DFT results

PET-OMAD-S (machine-learned potential) run on Hg₆ZnS₂Se₅ (R3m) finished: minimum optical phonon frequency ω_min at the Γ point (imaginary modes negative) = 13.90 cm-1
MACE-MPA-0 (machine-learned potential) run on HgTe (P3221), +2.4% shear strain between [11-20] and [0001] finished: minimum optical phonon frequency ω_min at the Γ point (imaginary modes negative) = 23.09 cm-1
DFT (PBEsol) run on NbV₂RuN₄ (P3m1) finished: minimum optical phonon frequency ω_min at the Γ point (imaginary modes negative) = 107.7 cm-1
SevenNet-l3i5 (machine-learned potential) run on ZrAuAg₄ (P6/mmm), on the lattice of ZrAuZn4 finished: minimum optical phonon frequency ω_min at the Γ point (imaginary modes negative) = -82.43 cm-1
hybrid DFT (HSE06) run on SnGe (P3̄m1) finished: minimum optical phonon frequency ω_min at the Γ point (imaginary modes negative) = 40.87 cm-1
SevenNet-0 (machine-learned potential) run on Ti₃Ir₂Pd (P4/mmm) finished: minimum optical phonon frequency ω_min at the Γ point (imaginary modes negative) = 48.21 cm-1
DFT (r2SCAN) run on Hf₃Pb (Pm3̄m) finished: minimum optical phonon frequency ω_min at the Γ point (imaginary modes negative) = 99.43 cm-1
DFT (r2SCAN) run on Ba₃Sc₄O₉ (R3̄m), on the lattice of Ba3Lu4O9 finished: minimum optical phonon frequency ω_min at the Γ point (imaginary modes negative) = -34.28 cm-1, mean high-frequency relative permittivity = 4.247, long-wavelength refractive index n_∞ averaged over polarisation directions = 2.061, linear birefringence (e-ray index minus o-ray index) = 0.061